isolated neutral C–Hf atom pair, collision: head-on, energy: CM frame, electronic state: lowest found by scalar-relativistic LDA (remark: not checked against measurements) -> r_min(E = 300 eV) 0.633 Å, r_min(E = 1000 eV) 0.4344 Å, r_min(E = 3000 eV) 0.2887 Å
sinoite (disilicon dinitride oxide), antisite nitrogen on the oxygen sublattice, charge 0, spin 1/2, about Cs symmetry, nucleus: N with 2 Si at 1.70 Å, part of the defect and with the most spin by HSE06 -> integrated p spin density inside the atomic PAW sphere 0.521 electrons
baddeleyite (zirconium dioxide), interstitial nitrogen, charge 0, spin 1/2, about C1 symmetry, nucleus: Zr with 7 O at 2.05 to 2.35 Å and 1 N at 2.74 Å, 2.74 Å from the atom with the most spin by DD-PBE0 on HSE06 geometries (remark: this charge is never the stable one) -> ⁹¹Zr nuclear quadrupole coupling constant (NQCC) -40.9 MHz, N↑ − N↓ in the atom's Voronoi cell 0.004 electrons
clean Co(0001), ordered monolayer of the thiol C11H24OS (R-SH → RS* + ½ H2, R = 11-hydroxyundecyl), 5.44 molecules per square nanometre, with 2 in the computational cell by BEEF-vdW on rev-vdW-DF2 geometries (remark: not checked against measurements) -> energy of reaction per attached molecule starting from the unfunctionalised substrate and the gas (negative if downhill) -1.94 eV, work function of the bare surface 5.14 eV
gaseous IrBr2, name: iridium dibromide by ωB97M-V//ωB97X-D3(BJ) -> anion energy change on optimisation from the neutral molecule's geometry -0.08 eV
monoclinic arsenic selenide, interstitial molybdenum by HSE06 (remark: a lower state may be missing; a further charge may be stable; this method missed its lab check) -> most positive stable charge state 3 e, lowest stable net charge -2 e
SiI3N(CH3)2/t-MoSi2(112) (Si-terminated) by rev-vdW-DF2 (remark: this method missed its lab check) -> binding energy to the surface (negative if bound) -1.19 eV, formation energy relative to CH4(g), NH3(g), SiH4(g), HI(g) and H2(g) -1.85 eV
an isolated pair of neutral Mg and Ge atoms, lowest electronic state found, relative to the separate atoms by scalar-relativistic PBE0 (remark: not checked against measurements) -> pair interaction energy at an interatomic distance of 1.1 Å 42.13 eV, pair interaction energy at an interatomic distance of 1.2 Å 29.11 eV, pair interaction energy at an interatomic distance of 1.3 Å 20.58 eV, pair interaction energy at an interatomic distance of 1.4 Å 14.72 eV, pair interaction energy at an interatomic distance of 1.5 Å 10.34 eV, pair interaction energy at an interatomic distance of 1.6 Å 7.036 eV